Calculated properties

* Hg2Cs2Te3 (C2/m): HSE06 calculated band gap 0.87 eV
* LaPo (Fm-3m): r2SCAN (remark: doubtful) mean distance to the closest neighbouring atom 3.324 Å, a-axis lattice constant 6.647 Å, mean distance between the lanthanum site and the 6 closest atoms 3.324 Å
* NbScCa2O6 (P4/mmm): PET-OMat-S (machine-learned potential) lowest zone-center optical phonon frequency (negative if imaginary) -171.7 cm-1
* Hf3Pt2PdAl3 (P-62m): PBEsol second-order elastic constant C33 202.2 GPa, second-order elastic constant C44 104.8 GPa, polycrystalline Poisson's ratio ν (Hill average) 0.303, longitudinal wave velocity of the polycrystalline aggregate 4.744 km s⁻¹, transverse wave speed cT in a polycrystalline solid 2.521 km s⁻¹, Debye temperature derived from elastic moduli 325.4 K
* LiCo2Zr2 (Immm): PBEsol R at 589 nm 53.07 %, refractive index at a wavelength of 589 nm 3.279, imaginary refractive index (589 nm) 3.105, refractive index at a wavelength of 193 nm 0.758, imaginary refractive index (193 nm) 2.098
* PdCo2SiO4 (Fmm2): HSE06 calculated band gap 1.12 eV
* AgAuBaGe2 (I-4m2): SevenNet-0 (machine-learned potential) enthalpy of formation -0.45 eV per atom
* ordered Ga0.75Al0.25P0.625Sb0.375 (R3m): PBEsol volume 23.3 Å3/atom
* AgCoSb6 (R-3): HSE06 volume 24.3 Å3/atom
* BiAlRbH (R3m): PBEsol (remark: doubtful) direction-averaged optical dielectric constant 10.39, isotropically averaged refractive index n(λ → ∞) 3.224
* GeTiO3 (P4mm): HSE06 calculated lowest direct bandgap 4.083 eV, median of the energy distribution of optical transitions 8.134 eV
* ScTi2Cr3 (P4/mmm): PBEsol+DMFT long-time d-shell moment in the paramagnet (maximum over sites) 2.616 μB, instantaneous d-shell moment (maximum over sites) 3.094 μB
* TiCoSi (Pnma), +2% uniaxial strain along [100]: CHGNet 0.3.0 (machine-learned potential) volume 13.2 Å3/atom
* Nb2MnS4Se2 (P3m1), spins alternating (10-10) planes: HSE06 calculated band gap 0.00 eV
* Au3KRb2Sb2 (R-3m): MACE-MPA-0 (machine-learned potential) second-order elastic constant C44 3.74 GPa, polycrystalline Poisson's ratio ν (Hill average) 0.406, longitudinal wave velocity of the polycrystalline aggregate 2.079 km s⁻¹, transverse wave speed cT in a polycrystalline solid 0.829 km s⁻¹, Debye temperature derived from elastic moduli 86.05 K
* CaBa2B2O6 (R-3m): PBEsol second-order elastic constant C13 56.50 GPa, second-order elastic constant C33 82.53 GPa, second-order elastic constant C44 16.09 GPa, polycrystalline Poisson's ratio ν (Hill average) 0.395, longitudinal wave velocity of the polycrystalline aggregate 4.882 km s⁻¹, transverse wave speed cT in a polycrystalline solid 2.032 km s⁻¹
* Cd2PtO4 (Cmmm): BEEF-vdW lowest zone-center optical phonon frequency (negative if imaginary) 63.72 cm-1
* MgSn4PbSe6 (P2/m): optB88-vdW volume 27.9 Å3/atom
* ordered GaSe0.75S0.25 (Cm): MACE-MPA-0+D3(BJ) (machine-learned potential) volume 23.9 Å3/atom
* C6H8As8S8 (C2/m), at 3 GPa: HSE06+D3(BJ) calculated band gap 0.00 eV
* Co6FeMn5 (Cmmm): PBEsol+DMFT long-time d-shell moment in the paramagnet (maximum over sites) 3.264 μB, instantaneous d-shell moment (maximum over sites) 3.487 μB
* ordered Pb3Mo0.5W1.5O9 (R3): r2SCAN calculated lowest direct bandgap 2.966 eV
* Co2La2MgLiSi4 (C222): PET-OMat-S (machine-learned potential) VRH shear modulus G 53.25 GPa, Young's modulus E in the Hill approximation 133.5 GPa, polycrystalline Poisson's ratio ν (Hill average) 0.254, longitudinal wave velocity of the polycrystalline aggregate 5.653 km s⁻¹, transverse wave speed cT in a polycrystalline solid 3.247 km s⁻¹, Debye temperature derived from elastic moduli 411.8 K
* Sn4WS8Se2 (P3m1): r²SCAN+rVV10 density ρ 5.252 g/cm^3, mean distance to the closest neighbouring atom 2.557 Å, a-axis lattice constant 3.617 Å, c 29.95 Å, mean distance between the tungsten site and the 6 closest atoms 2.534 Å